Calculated properties

Task: estimate the r²SCAN+rVV10, against HSE06's band edges result for interstitial H in BiIn3S4 [Cc].
Answer: ΔE_form(H_i, q = +1) at the VBM -0.02 eV

Q: What does r²SCAN, against HSE06's band edges give for interstitial H in LaNb7O12 [P21/c]?
A: The ΔE_form(H_i, q = +1) at the VBM is -0.51 eV.